Simulation summary

In3 La1 (Pm$\bar{3}$m) was studied in PBE, where its VRH shear modulus G equals 27.70 GPa, its isotropic Young's modulus in the Voigt–Reuss–Hill (VRH) scheme equals 69.99 GPa, its C$_{11}$ equals 82.90 GPa, its C$_{12}$ equals 32.51 GPa, its C$_{44}$ equals 29.51 GPa and its Poisson's ratio (Hill) equals 0.263.
As4 Si3 (P$\bar{4}$3m) was studied in LDA, where its VRH shear modulus G equals 43.49 GPa, its isotropic Young's modulus in the Voigt–Reuss–Hill (VRH) scheme equals 107.6 GPa, its C$_{11}$ equals 110.1 GPa, its C$_{12}$ equals 47.35 GPa and its C$_{44}$ equals 54.12 GPa.
Mo1 O6 W1 (P2$_1$) was studied in PET-MAD-S 1.6 (machine-learned potential) (remark: doubtful: this method may have relaxed the cell to another structure than the given one), where its VRH shear modulus G equals 42.13 GPa, its isotropic Young's modulus in the Voigt–Reuss–Hill (VRH) scheme equals 105.1 GPa, its Poisson's ratio (Hill) equals 0.248, its polycrystalline longitudinal elastic wave velocity v$_l$ equals 4.695 km s⁻¹, its transverse acoustic velocity v$_T$ in polycrystalline form equals 2.719 km s⁻¹ and its θ$_D$ from elastic constants equals 375.6 K.
Within MACE-MPA-0+D3(BJ) (machine-learned potential), Ga1 In3 S2 Se2 (R3m) is found to have a VRH shear modulus G of 18.98 GPa, an isotropic Young's modulus in the Voigt–Reuss–Hill (VRH) scheme of 47.60 GPa, a C$_{11}$ of 77.42 GPa, a C$_{12}$ of 29.85 GPa, a C$_{13}$ of 10.49 GPa and a C$_{33}$ of 48.36 GPa.
Al4MgZnS8 (F-43m) was studied in MACE-MPA-0 (machine-learned potential), where its VRH shear modulus G equals 40.43 GPa, its isotropic Young's modulus in the Voigt–Reuss–Hill (VRH) scheme equals 105.6 GPa, its C$_{11}$ equals 122.4 GPa, its C$_{12}$ equals 74.57 GPa, its C$_{44}$ equals 57.44 GPa and its Poisson's ratio (Hill) equals 0.306.
Cd2HgSe3 (Imm2) was studied in WC, where its VRH shear modulus G equals 12.28 GPa, its isotropic Young's modulus in the Voigt–Reuss–Hill (VRH) scheme equals 34.41 GPa, its Poisson's ratio (Hill) equals 0.401, its polycrystalline longitudinal elastic wave velocity v$_l$ equals 3.369 km s⁻¹, its transverse acoustic velocity v$_T$ in polycrystalline form equals 1.371 km s⁻¹ and its θ$_D$ from elastic constants equals 152.1 K.
Al1 Fe2 O6 Sc1 (R3) was studied in PET-OMat-S (machine-learned potential), where its VRH shear modulus G equals 90.56 GPa, its isotropic Young's modulus in the Voigt–Reuss–Hill (VRH) scheme equals 234.2 GPa, its C$_{11}$ equals 330.0 GPa, its C$_{12}$ equals 147.1 GPa, its C$_{13}$ equals 116.9 GPa and its C$_{33}$ equals 285.1 GPa.
Cd1 S1 (F$\bar{4}$3m) (cell parameters taken from CdSe) was studied in PET-OMat-S+D3(BJ) (machine-learned potential), where its VRH shear modulus G equals 17.92 GPa, its isotropic Young's modulus in the Voigt–Reuss–Hill (VRH) scheme equals 44.89 GPa, its C$_{11}$ equals 45.27 GPa, its C$_{12}$ equals 22.72 GPa, its C$_{44}$ equals 24.44 GPa and its Poisson's ratio (Hill) equals 0.253. In the lab, unstrained Cd1 S1 (P63mc) shows a shear modulus of 15 GPa and a Young's modulus of 45 GPa. In the lab, unstrained Cd1 S1 (hexagonal, P63mc) shows a Poisson's ratio of 0.38 (293 K, polycrystal average from single-crystal data).